[r²SCAN+rVV10 with HSE06 band edges] 2H-WSe₂, antimony dopant on a tungsten site (SbW) (remark: such peaks were too low in GaN; this method missed its lab check on levels): PL peak position for radiative electron capture by the 0 charge state = 0.91 eV
[r²SCAN with HSE06 band edges] GeSi3 (P-4m2), Pd on Ge's site, an ordered alloy (remark: such peaks were too low in GaN; this method missed its lab check on levels): PL peak position for radiative electron capture by the +1 charge state = 0.54 eV
[r²SCAN with HSE06 band edges] cubic BP, fluorine dopant on a phosphorus site (FP) (remark: such peaks were too low in GaN): PL peak position for radiative electron capture by the +1 charge state = 1.04 eV
[r²SCAN with HSE06 band edges] 4H-SiC, cadmium dopant on a silicon site (CdSi), on the 2b site with 4 C neighbours at a mean 1.89 Å (remark: such peaks were too low in GaN): peak photon energy emitted if hole capture by the -2 charge state is radiative = 1.39 eV
[r²SCAN with HSE06 band edges] cubic SrTiO₃ (Pm3̄m), gallium dopant on a strontium site (GaSr) (remark: such peaks were too low in GaN; this method missed its lab check on levels): peak photon energy emitted if hole capture by the -1 charge state is radiative = 0.85 eV
[r²SCAN with HSE06 band edges + a polaron self-interaction correction] monoclinic ZrO₂ (P2₁/c), potassium dopant on a zirconium site (KZr) (remark: a charge may not be stable; such peaks were too low in GaN): PL peak position for radiative electron capture by the -2 charge state = 2.20 eV
[r²SCAN with HSE06 band edges + a polaron self-interaction correction] ferroelectric LiTaO3 (R3c), Zr on Li's site (remark: a charge may not be stable; such peaks were too low in GaN): peak photon energy emitted if hole capture by the +2 charge state is radiative = 3.72 eV
[r²SCAN with HSE06 band edges] cubic diamond (C), silver at an interstitial site (Agᵢ) (remark: a lower state may be missing; not converged with the cell's size; such peaks were too low in GaN): PL peak position for radiative electron capture by the +1 charge state = 2.30 eV